{"formula": "zinc-blende SiGe", "case": "O at an interstitial site complexed with F at an interstitial site, an ordered alloy, charge 0, spin 1/2, about Cs symmetry, nucleus: Si with 4 Ge at 2.38 to 2.40 Å, 2.38 Å from the atom with the most spin", "xc": "HSE", "remark": "this charge is never the stable one; sensitive to the k-mesh; the isotropic part lacks core polarization", "principal ²⁹Si hyperfine value (smallest in size) [MHz]": -15.8, "principal ²⁹Si hyperfine value (middle in size) [MHz]": -18.2, "principal ²⁹Si hyperfine value (largest in size) [MHz]": -34.0}
{"formula": "beta-trisilicon tetranitride", "case": "antisite Si on the N sublattice complexed with Mg replacing Si, charge 0, spin 1/2, on the N site with 3 Si at a mean 1.73 Å, about Cs symmetry, nucleus: Si with 3 N at 1.74 to 1.77 Å and 1 Mg at 2.45 Å, 3.11 Å from the atom with the most spin", "xc": "HSE", "remark": "the isotropic part lacks core polarization", "principal ²⁹Si hyperfine value (smallest in size) [MHz]": -509, "principal ²⁹Si hyperfine value (middle in size) [MHz]": -514, "principal ²⁹Si hyperfine value (largest in size) [MHz]": -616}
{"formula": "4H-carborundum", "case": "vanadium replacing Si complexed with Be replacing Si, 4H polytype, charge 0, spin 1/2, on the hexagonal site of Si and the quasi-cubic site of Si, about C1 symmetry, nucleus: Si with 4 C at 1.86 to 1.90 Å, 1.86 Å from the atom with the most spin, the 2nd highest in isotropic coupling's size of 3 such", "xc": "HSE", "remark": "the isotropic part lacks core polarization", "principal ²⁹Si hyperfine value (smallest in size) [MHz]": 24.1, "principal ²⁹Si hyperfine value (middle in size) [MHz]": 25.0, "principal ²⁹Si hyperfine value (largest in size) [MHz]": 26.8}
{"formula": "monoclinic HfO2", "sg": "P21/c", "case": "Nb on Hf's site next to Si on Hf's site, charge -1, spin 1, about C1 symmetry, nucleus: Si with 5 O at 1.69 to 1.86 Å, part of the defect, 3.26 Å from the atom with the most spin", "xc": "HSE", "remark": "the isotropic part lacks core polarization", "principal ²⁹Si hyperfine value (smallest in size) [MHz]": -42.8, "principal ²⁹Si hyperfine value (middle in size) [MHz]": -43.3, "principal ²⁹Si hyperfine value (largest in size) [MHz]": -46.4}
{"formula": "diamond cubic elemental silicon", "case": "Zn substitutional complexed with a Bi substitutional, charge 0, spin 1/2, about Cs symmetry, nucleus: Si with 3 Si at 2.33 to 2.34 Å and 1 Zn at 2.44 Å, with the most spin", "xc": "HSE", "remark": "probably depends on the cell's size; the isotropic part lacks core polarization", "principal ²⁹Si hyperfine value (smallest in size) [MHz]": -37.1, "principal ²⁹Si hyperfine value (middle in size) [MHz]": -37.3, "principal ²⁹Si hyperfine value (largest in size) [MHz]": -137}
{"formula": "low quartz (silicon(IV) oxide)", "case": "Bi replacing Si, charge 0, spin 1/2, about C1 symmetry, nucleus: Si with 4 O at 1.59 to 1.63 Å, 1.62 Å from the atom with the most spin", "xc": "HSE", "remark": "the isotropic part lacks core polarization", "principal ²⁹Si hyperfine value (smallest in size) [MHz]": 6.38, "principal ²⁹Si hyperfine value (middle in size) [MHz]": 9.92, "principal ²⁹Si hyperfine value (largest in size) [MHz]": 10.3}
{"formula": "wurtzite gallium mononitride", "case": "Si replacing Ga complexed with Li replacing Ga, charge 0, spin 1/2, about Cs symmetry, nucleus: Si with 4 N at 1.73 to 1.79 Å, part of the defect, 5.13 Å from the atom with the most spin", "xc": "HSE", "remark": "the isotropic part lacks core polarization", "principal ²⁹Si hyperfine value (smallest in size) [MHz]": 0.01, "principal ²⁹Si hyperfine value (middle in size) [MHz]": -0.09, "principal ²⁹Si hyperfine value (largest in size) [MHz]": -0.49}